Relaxed structures from a DFT study of randomly placed P atoms on Al sites in RuAl (Pm-3m); 11.8 per 100 lattice sites, or 24% of the Al sites

They can include metastable forms, forms that only their symmetry keeps from distorting, and reference structures, such as a clean host or a free molecule. Many lattices were held, and may come from another functional. Learned potentials proposed many of the starting structures, and made any amorphous part.

A periodic cell (81 Al, 25 P and 106 Ru atoms), relaxed in PBEsol with the lattice free:
212
Lattice="-0.0197 -11.8019 5.8979 2.9857 -5.906 -11.8156 14.8144 2.9612 2.9212" pbc="T T T"
Al 4.461 -7.384 -10.429
Al 10.391 -4.408 -10.3
Ru 8.956 -5.952 -8.967
Ru 3.023 -8.823 -8.86
Ru 5.903 -8.791 -8.855
Ru 11.831 -5.952 -8.941
Ru 5.88 -5.928 -8.772
Ru 2.975 -5.839 -8.774
Al 4.506 -10.376 -7.491
P 4.458 -7.407 -7.471
Al 7.482 -7.362 -7.457
Al 7.454 -4.418 -7.453
Al 4.501 -13.239 -7.391
Al 7.365 -10.316 -7.4
Al 13.293 -7.405 -7.41
Al 4.574 -4.386 -7.35
Al 10.379 -4.413 -7.411
Al 13.358 -4.427 -7.4
Al 10.395 -7.318 -7.34
Al 16.322 -4.352 -7.328
Ru 11.809 -8.992 -6.003
Ru 2.932 -8.809 -5.964
Ru 3.199 -5.995 -5.997
Ru 11.905 -5.894 -5.951
Ru 5.91 -14.744 -5.89
Ru 2.796 -14.546 -5.862
Ru 9.031 -11.808 -5.918
Ru 11.859 -11.805 -5.85
Ru 5.924 -11.711 -5.876
Ru 3.037 -11.639 -5.904
Ru 5.824 -8.772 -5.946
Ru 8.848 -8.824 -5.916
Ru 17.536 -8.715 -5.899
Ru 14.976 -6.096 -5.93
Ru 8.867 -5.9 -5.899
Ru 2.881 -3.205 -5.858
Ru 11.827 -2.904 -5.879
Ru 14.855 -2.89 -5.859
Ru 14.726 -8.958 -5.803
Ru 8.868 -2.951 -5.844
Ru 6.079 -5.92 -5.728
Ru 6.018 -3.051 -5.609
P 16.303 -10.386 -4.584
P 16.319 -1.464 -4.561
Al 4.488 -13.302 -4.501
P 10.396 -13.291 -4.468
Al 13.402 -13.341 -4.463
P 13.231 -10.38 -4.502
P 4.493 -10.316 -4.479
P 7.479 -7.522 -4.506
Al 10.444 -7.381 -4.462
Al 13.3 -7.349 -4.455
P 4.408 -4.511 -4.542
P 7.549 -4.471 -4.519
Al 10.409 -4.508 -4.458
Al 16.282 -4.43 -4.538
P 10.446 -1.476 -4.466
Al 4.438 -16.195 -4.414
Al 7.396 -16.214 -4.441
Al 7.36 -13.244 -4.445
Al 7.503 -10.382 -4.447
Al 10.315 -10.251 -4.448
Al 4.482 -7.353 -4.381
Al 13.356 -4.397 -4.437
Al 13.342 -1.478 -4.442
P 16.34 -7.286 -4.328
P 1.355 -4.32 -4.296
Ru 2.779 -5.968 -3.184
Ru 2.963 -11.875 -3.056
Ru 3.037 -8.927 -3.11
Ru 15.043 -8.918 -3.058
Ru 5.997 -8.795 -3.093
Ru 8.678 -5.915 -3.082
Ru 8.744 -2.919 -3.124
Ru 14.842 -14.797 -2.997
Ru 8.917 -14.671 -3.045
Ru 11.828 -14.694 -3.021
Ru 11.804 -11.796 -3.039
Ru 5.825 -11.722 -2.988
Ru 14.755 -11.657 -3.04
Ru 11.939 -8.962 -3.027
Ru 8.901 -8.81 -2.972
Ru 11.866 -5.903 -2.978
Ru 14.885 -5.884 -3.009
Ru 5.754 -5.682 -2.96
Ru 3.009 -3.179 -3.026
Ru 11.731 -2.912 -3.007
Ru 8.999 -11.739 -2.893
Ru 15.125 -2.928 -2.879
Ru 2.956 -14.694 -2.832
Ru 5.876 -14.641 -2.821
Ru 5.727 -2.884 -2.745
Al 16.301 -13.299 -1.581
P 4.427 -13.132 -1.643
Al 13.274 -1.491 -1.577
Al 7.494 -13.268 -1.536
Al 10.367 -13.345 -1.493
Al 13.322 -13.255 -1.505
Al 1.49 -10.335 -1.502
Al 7.349 -10.344 -1.497
P 10.415 -10.292 -1.531
Al 13.339 -10.342 -1.457
Al 4.421 -7.423 -1.543
Al 13.355 -7.373 -1.516
Al 16.253 -7.378 -1.494
Al 10.371 -7.3 -1.534
P 16.321 -4.573 -1.535
Al 10.327 -4.419 -1.505
Al 13.282 -4.387 -1.517
Al 1.502 -1.507 -1.5
Al 7.454 -1.533 -1.492
Al 4.443 -10.267 -1.444
P 16.263 -10.326 -1.395
Al 1.471 -7.366 -1.429
Al 7.371 -7.363 -1.441
Al 1.469 -4.427 -1.435
P 4.485 -4.444 -1.376
Al 7.428 -4.376 -1.435
Al 10.363 -1.443 -1.408
P 4.497 -1.312 -1.42
Ru 3.121 -2.92 -0.167
Ru 5.915 -11.991 -0.056
Ru 3.036 -11.935 -0.106
Ru 11.725 -11.775 -0.069
Ru 14.919 -11.806 -0.056
Ru 8.956 -8.952 -0.122
Ru 11.807 -8.893 -0.117
Ru 14.849 -8.883 -0.1
Ru 3.003 -5.834 -0.113
Ru 5.854 -5.837 -0.066
Ru 14.896 -5.809 -0.107
Ru 5.954 0.021 -0.115
Ru 2.95 -8.863 -0.032
Ru 5.927 -8.85 -0.025
Ru 8.879 -5.911 -0.033
Ru 11.857 -5.897 -0.03
Ru 8.867 -2.886 0.042
Ru 11.868 -2.9 0.026
Ru 14.784 -2.895 -0.025
Ru 3.003 -0.029 -0.02
Ru 8.782 0.048 -0.044
Ru 14.829 -0.038 -0.041
Ru 8.9 -11.925 0.091
Ru 5.956 -2.819 0.094
Ru 12.025 0.023 0.147
P 13.364 -1.59 1.333
Al 4.431 -10.364 1.447
Al 7.405 -10.295 1.37
Al 13.314 -10.329 1.431
Al 10.336 -7.398 1.441
Al 13.339 -7.382 1.416
Al 7.392 -4.497 1.399
Al 1.542 -4.381 1.424
Al 4.362 -13.324 1.458
Al 1.478 -13.249 1.476
P 7.355 -13.152 1.466
Al 1.481 -10.356 1.477
Al 10.352 -10.269 1.51
Al 16.224 -10.285 1.505
Al 1.448 -7.352 1.457
Al 4.444 -7.385 1.455
Al 7.412 -7.393 1.472
Al 13.332 -4.481 1.459
Al 4.453 -4.385 1.532
Al 10.368 -4.42 1.461
P 7.431 -1.487 1.488
Al 4.384 -1.45 1.534
Al 10.381 -1.436 1.476
Al 10.308 1.472 1.463
P 13.312 1.623 1.498
Ru 14.622 0.007 2.817
Ru 8.851 -11.862 2.91
Ru 11.78 -11.856 2.865
Ru 14.871 -11.913 2.897
Ru 5.996 -11.846 2.925
Ru 2.934 -8.859 2.924
Ru 11.844 -8.84 2.925
Ru 14.813 -8.843 2.92
Ru 2.947 -5.9 2.896
Ru 11.822 -5.922 2.922
Ru 14.817 -5.892 2.92
Ru 8.805 -2.944 2.918
Ru 14.8 2.942 2.908
Ru 3.033 -11.914 2.99
Ru 5.952 -8.943 2.975
Ru 8.832 -8.944 3.003
Ru 5.938 -5.858 2.991
Ru 8.839 -5.845 3.004
Ru 6.034 -2.976 2.997
Ru 11.938 -2.819 2.952
Ru 14.732 -2.821 2.96
Ru 11.902 0.001 2.991
Al 13.339 -10.35 4.312
Al 7.392 -7.385 4.342
Al 13.297 -4.469 4.339
Al 10.434 -4.415 4.329
Al 10.436 -10.354 4.43
Al 1.46 -10.323 4.422
Al 4.368 -10.253 4.426
P 7.376 -10.314 4.404
Al 4.432 -7.372 4.418
Al 10.351 -7.392 4.416
Al 13.332 -7.366 4.426
P 7.402 -4.455 4.369
P 13.331 -1.419 4.351
Ru 11.882 -8.908 5.916
Ru 14.758 -8.91 5.929
Ru 5.988 -8.831 5.899
Ru 8.796 -8.843 5.873
Ru 11.818 -5.849 5.947
Ru 14.758 -5.803 5.944
Al 13.311 -7.34 7.37

A periodic cell (81 Al, 25 P and 106 Ru atoms), relaxed in PBEsol with the lattice free:
212
Lattice="-2.9789 5.9291 -11.8328 2.9641 -11.8099 -5.8887 -14.7768 -2.9343 -0.0144" pbc="T T T"
P -4.44 -4.414 -16.387
Al -13.318 -7.326 -16.271
Al -10.366 -7.291 -16.339
Al -4.413 -7.395 -16.171
Al -7.388 -7.321 -16.241
Al -7.494 -4.363 -16.16
Al -1.417 -4.398 -16.245
Ru -11.795 -8.718 -14.758
Ru -5.748 -5.688 -14.799
Ru -3.164 -3.102 -14.78
Ru -14.739 -2.901 -14.762
Ru -11.9 -2.908 -14.792
Ru -8.906 -8.765 -14.745
Ru -2.926 -5.891 -14.687
Ru -0.04 -5.911 -14.744
Ru -14.738 -5.798 -14.713
Ru -8.957 -5.845 -14.746
Ru -6.025 -2.876 -14.733
Ru -11.746 -5.785 -14.565
Ru -9.004 -2.845 -14.596
P -13.371 -4.372 -13.376
Al -13.218 -10.26 -13.311
P -10.312 -7.484 -13.342
Al -13.367 -7.374 -13.269
Al -4.501 -7.41 -13.302
Al -7.333 -7.315 -13.328
P -1.484 -7.344 -13.299
Al -7.417 -4.479 -13.293
P -10.248 -4.394 -13.255
Al -1.425 -4.332 -13.289
P -7.287 -1.479 -13.273
Al -1.566 -1.452 -13.301
Al -16.251 -1.439 -13.311
Al -13.345 -1.373 -13.341
Al -4.395 -1.399 -13.305
P -10.446 -1.317 -13.328
Al -7.391 1.511 -13.326
P -4.439 -4.423 -13.162
Al -4.461 1.428 -13.239
Ru -11.668 -2.924 -12.03
Ru -8.865 -0.121 -11.965
Ru -5.917 3.163 -12.041
Ru -11.757 -8.721 -11.869
Ru -9.053 -5.924 -11.924
Ru -2.965 -5.893 -11.915
Ru -0.074 -5.948 -11.855
Ru -5.886 -5.846 -11.859
Ru -3.018 -2.993 -11.857
Ru -8.828 -2.948 -11.858
Ru -5.91 -2.945 -11.914
Ru -14.804 3.009 -11.871
Ru -8.81 3.033 -11.872
Ru -3.002 3.01 -11.887
Ru -5.881 -8.852 -11.764
Ru -8.891 -8.783 -11.846
Ru -2.91 -8.811 -11.807
Ru -0.079 -8.818 -11.822
Ru -14.748 -5.786 -11.779
Ru -11.955 -5.669 -11.798
Ru -14.526 -2.957 -11.787
Ru -11.847 -0.083 -11.782
Ru -14.749 -0.025 -11.814
Ru -5.987 -0.021 -11.841
Ru -2.95 0.026 -11.803
Ru -11.824 2.973 -11.841
P -4.565 -10.26 -10.463
Al -10.316 -10.324 -10.423
Al -10.287 -1.488 -10.387
Al -1.535 -1.451 -10.396
Al -16.281 1.536 -10.385
Al -10.346 1.481 -10.372
Al -7.38 1.529 -10.38
Al -4.454 1.532 -10.362
Al -13.319 1.589 -10.356
Al -4.457 4.472 -10.379
Al -13.286 -10.301 -10.346
Al -7.456 -10.25 -10.335
Al -13.323 -7.409 -10.349
Al -7.398 -7.381 -10.317
Al -10.387 -7.35 -10.263
Al -4.43 -7.317 -10.333
Al -1.51 -7.329 -10.262
P -13.366 -4.478 -10.312
Al -10.307 -4.382 -10.305
Al -7.403 -4.414 -10.349
Al -4.447 -4.415 -10.259
Al -1.485 -4.407 -10.338
Al -7.401 -1.472 -10.268
Al -4.445 -1.463 -10.328
P -13.355 -1.34 -10.312
Al -1.556 1.502 -10.337
Ru -2.987 -9.103 -8.973
Ru -14.714 -2.924 -8.977
Ru -11.965 -2.929 -8.981
Ru -14.753 0.01 -8.952
Ru -8.805 -11.856 -8.907
Ru -5.821 -11.787 -8.915
Ru -0.04 -8.953 -8.925
Ru -8.895 -5.892 -8.866
Ru -5.946 -5.916 -8.855
Ru 0.005 -5.902 -8.862
Ru -11.964 -5.787 -8.883
Ru -11.821 -0.084 -8.882
Ru -5.92 0.047 -8.871
Ru -8.894 2.981 -8.905
Ru -11.743 -11.737 -8.816
Ru -5.771 -8.971 -8.837
Ru -11.791 -8.872 -8.802
Ru -8.938 -8.92 -8.78
Ru -2.968 -5.911 -8.849
Ru -8.955 -2.876 -8.791
Ru -5.936 -2.932 -8.84
Ru -2.918 -2.905 -8.822
Ru -8.918 0.011 -8.831
Ru -2.897 -0.029 -8.778
Ru -5.86 3.033 -8.828
Ru -3.007 3.044 -8.825
Ru -14.785 -5.68 -8.72
P -10.321 -1.382 -7.559
Al -10.367 -4.438 -7.451
Al -10.328 -13.332 -7.416
P -10.381 -10.295 -7.379
Al -7.372 -10.325 -7.407
Al -1.397 -10.305 -7.383
Al 1.486 -10.265 -7.37
Al -13.318 -7.424 -7.374
Al -7.401 -7.383 -7.398
Al -1.496 -7.41 -7.382
Al 1.401 -7.38 -7.357
Al -10.375 -7.261 -7.412
Al -4.422 -7.314 -7.382
Al -1.466 -4.474 -7.44
P -13.247 -4.424 -7.392
Al -7.46 -4.402 -7.41
Al -4.461 -4.411 -7.364
P -1.638 -1.462 -7.406
Al -13.384 -1.428 -7.376
Al -13.277 1.432 -7.417
Al -4.443 1.444 -7.434
Al -7.387 1.518 -7.447
Al -10.366 1.561 -7.396
Al -1.501 1.558 -7.404
P -4.383 -10.347 -7.291
Al -4.528 -1.451 -7.337
Al -7.346 -1.415 -7.349
Ru -14.854 -3.11 -6.108
Ru -8.908 -11.715 -5.999
Ru -5.822 -11.746 -5.974
Ru -5.859 -8.87 -5.962
Ru -2.869 -2.912 -5.955
Ru -2.916 -11.771 -5.877
Ru -11.781 -11.729 -5.941
Ru -2.968 -8.955 -5.906
Ru -11.717 -8.808 -5.879
Ru -8.931 -8.782 -5.899
Ru -0.053 -5.874 -5.851
Ru -11.912 -5.824 -5.944
Ru -6.02 -5.844 -5.863
Ru -12.02 -3.088 -5.931
Ru -9.196 -2.757 -5.922
Ru -11.661 -0.198 -5.949
Ru -14.794 0.033 -5.938
Ru -8.846 0.043 -5.869
Ru -0.063 -11.769 -5.812
Ru -0.036 -8.874 -5.824
Ru -2.913 -5.838 -5.843
Ru -6.042 -2.988 -5.838
Ru -0.006 -2.96 -5.795
Ru -3.008 0.059 -5.821
Ru -8.989 -5.779 -5.695
Ru -5.914 0.176 -5.693
P -10.431 -4.334 -4.563
Al -7.392 -10.308 -4.494
Al -13.271 -7.42 -4.451
Al -7.348 -7.445 -4.483
Al -4.459 -7.367 -4.492
P -1.467 -4.439 -4.459
Al -13.358 -1.422 -4.478
P -4.354 1.6 -4.546
Al -10.306 -10.385 -4.413
P -10.309 -7.504 -4.406
Al -1.519 -7.389 -4.398
Al 1.472 -7.385 -4.396
P -13.405 -4.447 -4.409
Al -4.431 -4.435 -4.431
Al -7.34 -1.465 -4.418
Al -4.417 -1.545 -4.437
Al -1.531 -1.427 -4.445
Al -1.411 1.466 -4.428
P -7.237 -4.497 -4.324
P -10.256 -1.304 -4.298
Ru -11.684 -5.861 -3.182
Ru -8.86 -3.083 -3.167
Ru -11.733 -2.971 -3.156
Ru -0.05 -5.829 -2.994
Ru -2.807 -3.069 -3.041
Ru -14.721 -3.02 -3.041
Ru 0.037 -2.898 -2.957
Ru -3.016 -5.951 -2.919
Ru -8.786 -5.94 -2.929
Ru -5.958 -5.931 -2.938
Ru -5.885 -2.967 -2.944
Ru -2.921 -0.203 -2.759
Ru -5.873 -0.058 -2.803
Al -13.176 -4.435 -1.477
Al -10.317 -4.423 -1.453
Al -7.449 -1.554 -1.504
Al -10.318 -1.48 -1.464
P -1.321 -1.513 -1.519
Al -7.371 -4.386 -1.408
P -4.563 -1.419 -1.408
Ru -0.074 -0.041 -0.11

A periodic cell (81 Al, 25 P and 106 Ru atoms), relaxed in PBEsol with the lattice free:
212
Lattice="0.0039 -5.8967 11.7923 -8.8397 8.853 5.8973 -11.8438 -8.8925 -2.9757" pbc="T T T"
P -13.251 -7.523 -1.53
Al -10.337 -7.476 -1.444
Ru -12.04 -5.94 -0.246
Ru -11.919 -8.879 -0.057
Ru -14.882 -5.979 -0.089
Ru -9.089 -5.815 -0.019
Ru -8.953 -3.017 0.034
Ru -5.912 -2.954 -0.003
Al -13.382 -7.382 1.429
Al -10.445 -7.44 1.377
Al -16.238 -4.483 1.386
Al -7.379 -4.473 1.399
Al -4.421 -1.548 1.444
Al -1.485 -1.488 1.429
Al -13.405 -4.503 1.511
Al -4.492 -4.483 1.462
P -10.324 -4.413 1.497
Al -7.397 -1.568 1.481
Al -13.273 -1.524 1.462
Al -10.349 -1.439 1.474
P -4.451 1.476 1.556
Ru -17.8 0.023 2.831
Ru -2.96 0.088 2.823
Ru -6.011 2.863 2.828
Ru -11.941 -5.947 2.874
Ru -11.705 -3.091 2.922
Ru -14.823 -3.017 2.949
Ru -2.922 -2.981 2.875
Ru -8.807 0.04 2.902
Ru -5.9 0.053 2.86
Ru -11.87 -8.767 3.023
Ru -8.929 -8.825 2.959
Ru -9.163 -5.906 2.955
Ru -6.027 -5.865 2.987
Ru -8.85 -3.156 3.045
Ru -17.702 -3.05 2.963
Ru -5.951 -2.988 2.993
Ru -14.748 -0.006 2.977
Ru -11.875 0.038 3.022
Ru -8.821 2.994 3.025
Ru -15.007 -5.954 3.116
Al -10.323 -1.452 4.339
P -10.441 4.354 4.283
Al -13.309 -10.427 4.403
Al -10.355 -10.345 4.4
P -10.256 -7.5 4.411
Al -7.342 -7.457 4.413
P -13.314 -7.372 4.374
Al -4.359 -4.454 4.398
Al -13.298 -4.419 4.39
P -16.258 -4.307 4.403
Al -13.289 -1.583 4.414
Al -19.205 -1.524 4.395
Al -4.427 -1.456 4.401
Al -1.486 -1.459 4.434
Al -16.27 -1.435 4.405
Al -7.388 -1.428 4.419
P -13.339 1.425 4.42
Al -10.283 1.395 4.418
Al -16.331 1.461 4.395
Al -4.46 1.486 4.41
P -7.312 4.467 4.423
P -7.262 -4.39 4.461
P -10.356 -4.33 4.537
Al -7.418 1.414 4.496
Al -13.347 4.453 4.467
Ru -11.694 -5.979 5.664
Ru -8.826 -5.804 5.703
Ru -11.9 2.821 5.737
Ru -11.779 -11.894 5.822
Ru -14.774 -8.792 5.788
Ru -11.855 -8.782 5.818
Ru -14.675 -6.003 5.824
Ru -14.84 -3.038 5.84
Ru -14.705 0.029 5.83
Ru -6.025 3.026 5.776
Ru -8.915 -8.792 5.858
Ru -5.954 -5.871 5.866
Ru -17.762 -3.109 5.933
Ru -11.742 -2.994 5.88
Ru -8.918 -2.953 5.906
Ru -5.954 -2.987 5.859
Ru -2.959 -2.921 5.899
Ru -17.729 -0.047 5.89
Ru -5.847 0.063 5.938
Ru -14.774 2.863 5.856
Ru -9.04 3.134 5.883
Ru -11.634 5.7 5.881
Ru -8.794 5.853 5.851
Ru -11.784 -0.103 5.953
Ru -8.9 -0.074 5.969
Ru -2.935 0.104 5.962
Al -13.275 -10.373 7.279
Al -10.367 -10.279 7.268
Al -7.382 -7.384 7.349
Al -13.27 -4.467 7.266
Al -4.434 -4.434 7.298
Al -7.293 -1.461 7.327
Al -10.332 1.499 7.275
Al -7.442 1.504 7.349
Al -16.229 -7.396 7.412
Al -13.264 -7.401 7.421
Al -10.369 -7.393 7.422
Al -4.429 -7.319 7.357
Al -16.167 -4.477 7.414
Al -10.316 -4.516 7.398
Al -7.384 -4.407 7.433
Al -1.545 -4.449 7.357
Al -16.253 -1.531 7.369
Al -13.354 -1.506 7.359
P -10.362 -1.507 7.366
Al -4.419 -1.536 7.398
Al -19.22 -1.447 7.377
P -4.487 1.335 7.39
Al -16.296 1.48 7.354
Al -13.273 1.453 7.441
Al -7.373 4.414 7.37
P -10.283 4.485 7.5
Ru -5.694 2.951 8.659
Ru -11.891 -14.714 8.82
Ru -11.705 -11.873 8.76
Ru -8.923 -11.814 8.834
Ru -5.864 -8.916 8.764
Ru -8.857 -5.934 8.812
Ru -17.848 -5.824 8.753
Ru -20.565 -3.102 8.815
Ru -17.771 -3.032 8.847
Ru -11.761 -2.928 8.776
Ru -8.847 -2.815 8.828
Ru -14.785 -0.024 8.807
Ru -5.875 0.025 8.839
Ru -11.673 2.963 8.781
Ru -8.844 5.835 8.846
Ru -14.723 -8.926 8.852
Ru -8.906 -8.905 8.888
Ru -14.726 -5.907 8.869
Ru -5.85 -5.865 8.895
Ru -2.983 -5.888 8.888
Ru -11.863 -5.847 8.881
Ru -14.675 -3.038 8.907
Ru -3.022 -3.005 8.936
Ru -11.657 0.036 8.874
Ru -8.859 -0.006 8.892
Ru -8.83 2.985 8.896
Ru -11.832 -9.02 8.951
Ru -5.942 -2.891 9
P -10.259 -10.347 10.191
P -4.466 -4.476 10.204
Al -13.256 -1.409 10.224
Al -7.346 -10.351 10.305
P -13.406 -10.252 10.343
Al -4.413 -7.457 10.33
Al -16.277 -7.407 10.278
Al -13.264 -7.425 10.33
Al -7.377 -7.395 10.32
Al -10.344 -7.349 10.329
P -19.195 -4.469 10.283
P -13.307 -4.464 10.318
Al -7.42 -4.499 10.259
Al -16.248 -4.441 10.313
Al -10.251 -4.406 10.312
Al -1.455 -4.396 10.264
Al -16.255 -1.516 10.312
P -7.414 -1.415 10.254
Al -4.317 -1.417 10.343
Al -13.347 1.452 10.3
P -10.305 1.46 10.318
Al -7.292 1.515 10.265
P -7.39 4.455 10.252
Al -10.389 -1.561 10.395
Al -10.36 4.49 10.385
Ru -14.736 -8.924 11.745
Ru -17.786 -5.884 11.711
Ru -14.735 -5.903 11.724
Ru -11.831 -5.886 11.744
Ru -5.958 -0.079 11.71
Ru -8.872 0.02 11.683
Ru -11.721 2.832 11.7
Ru -8.828 2.942 11.746
Ru -11.749 -9.089 11.785
Ru -8.81 -5.862 11.847
Ru -3.051 -5.713 11.789
Ru -17.817 -3.083 11.807
Ru -5.685 -3.091 11.786
Ru -11.915 -3 11.754
Ru -14.678 -2.937 11.803
Ru -8.642 -2.936 11.785
Ru -14.715 -0.087 11.845
Ru -11.82 -0.042 11.833
Ru -5.892 -5.82 11.851
Ru -2.735 -2.938 11.968
Al -16.257 -7.386 13.237
Al -16.168 -4.449 13.237
Al -10.248 -1.51 13.183
Al -7.38 1.413 13.25
Al -13.302 -4.526 13.254
P -7.442 -4.475 13.258
P -19.185 -4.435 13.321
Al -10.382 -4.411 13.255
Al -16.307 -1.521 13.254
P -13.265 -1.484 13.258
Al -7.374 -1.412 13.262
Al -4.483 -1.415 13.263
Al -10.291 1.465 13.342
Ru -14.647 -2.991 14.739
Ru -11.82 -2.891 14.692
Ru -11.786 -0.087 14.731
Ru -8.73 3.052 14.731
Ru -5.949 -0.046 14.801
Ru -8.88 -0.092 14.85
Al -10.326 1.534 16.227
Al -7.375 1.49 16.206
